According to r2SCAN, AgInTeS (space group I2_12_12_1, #24) ([100] axis strained uniaxially by -2%) has an E_strained − E_unstrained of 0.782 meV atom⁻¹ and a σ_uniaxial (tensile > 0) of -0.411 GPa.
At the r2SCAN level, PbGeTe6 (space group P4/mmm) (+0.8% biaxial strain in the (110) plane) shows a strain perpendicular to the (110) plane of -1.087 %.
According to LDA, CoPd (space group R-3m) (at 9 GPa) has a μ_orb of the most magnetic element of 0.108 μB.
At the r2SCAN+D3(BJ) level, PbZn5Se6 (space group P3m1, #156) (remark: doubtful: it includes the strain energy of another functional's geometry) shows a formation energy from the elements of -0.73 eV/atom.
At the PET-OMat-S (machine-learned potential) level, L21 TiFe2Si (in the TiFe2Ge lattice) shows a shear modulus (VRH average) of 127.1 GPa, a Young's modulus E in the Hill approximation of 308.5 GPa, a single-crystal elastic constant C11 of 369.8 GPa, a single-crystal elastic constant C12 of 84.12 GPa, a single-crystal elastic constant C44 of 117.6 GPa and a ν_H of 0.213.
According to PBEsol, Al4NP2Sb (space group Pm, #6) has a volume of 19.0 Å³/atom.
According to RPA@r2SCAN, AgScPt2Ga2 (space group P-3m1, #164) has a formation energy from the elements of -0.75 eV/atom.
According to EAM (force field), Ni3PtCu4 (space group P2/m) has a volume of 11.5 Å³/atom.
At the PET-OMAD-S (machine-learned potential) level, Mg2LaSi2 (space group P4/mmm, #123) shows a formation energy from the elements of -0.47 eV/atom.
At the r2SCAN level, In4NPSb2 (space group R3m, #160) shows a crystallographic density D_x of 5.649 g/cm³, a nearest-neighbor distance averaged over all atoms of 2.509 Å, a unit-cell edge length a of 4.236 Å, a c-axis length of 42.43 Å and an avg. 1NN shell distance (In site) of 2.616 Å.
According to PET-OMat-S (machine-learned potential), LuAgCuAl (space group F-43m) (remark: without LO-TO splitting) has an ω_max(Γ) of 196 cm⁻¹.
At the PET-OMat-S (machine-learned potential) level, Li2MgCoN2 (space group R3m, #160) (remark: not the ground state) shows a bulk modulus of 105 GPa.